When a (11-20)-oriented trigonal Al3P2As surface [P3m1] (t_film = 5.9 Å) is calculated with PBE+D3(BJ), the ionization energy is 5.4 eV.
We ran DFT-PBEsol on a (010)-oriented orthorhombic PdSeS surface [Pca2_1] (t_film = 11.7 Å) and found that its electron affinity is 4.4 eV.
When a neutral In-on-As antisite in In2BP2As [I-4m2] (30-atom cell) is calculated with DFT-r2SCAN, the mean outward shift of the defect site's first shell of neighbours is 0.124 Å and the largest shift of a host atom is 0.253 Å.
When a 2D slab of delta-GaSe (1L) is calculated with PBE+D3(BJ), the cleavage energy is 0.3 J/m2.
We ran AM05 on a neutral vacancy on the Li sublattice (V_Li) (10-fold site) in tetragonal ordered Li3OCl0.5Br0.5 [P4/mmm] (simulation box of 30 atoms) and found that its net spin moment of the cell is 0.940 μB and its largest spin moment on one atom is 0.317 μB.
When a sheet of PtSnMoSe6 [R3] (1 layer) is calculated with r2SCAN+rVV10 (remark: doubtful: it includes the strain energy of another functional's geometry), the formation energy is -0.3 eV/atom.
When Si7Sb [R-3m] (far pair) is calculated with DFT-PBEsol, the computed gap between filled and empty levels is 0.000 eV.
When a (11-20)-oriented trigonal Ga2InAs2Sb surface [P3m1] (t_film = 8.4 Å) is calculated with DFT (LDA), the ionization energy is 4.9 eV.
We ran PBEsol+D3(BJ) on a (11-20)-oriented trigonal AlGa2Sb3 surface [P3m1] (t_film = 4.3 Å) (remark: doubtful: it includes the strain energy of another functional's geometry) and found that its surface energy is 0.7 J/m2.
When a neutral vacancy on the W sublattice (V_W) in trigonal ordered W0.5Mo0.5Se2 [P-3m1] (simulation box of 36 atoms) is calculated with PBE+D3(BJ) (remark: doubtful), the net spin moment of the cell is 0.468 μB and the largest spin moment on one atom is 0.032 μB.
When a neutral C vacancy (site 3 of 3) in Si5C3Ge2 [Cm] (30-atom cell) is calculated with PBE+D3(BJ), the density of states within about 0.4 eV of the Fermi level is 0.216 states/eV per atom.
We ran DFT-r2SCAN on a neutral Te-on-Cr antisite in AgCrTe2 [R3m] (28-atom cell, from the pure elements) (remark: doubtful: it includes the strain energy of another functional's geometry) and found that its formation energy is 2.2 eV.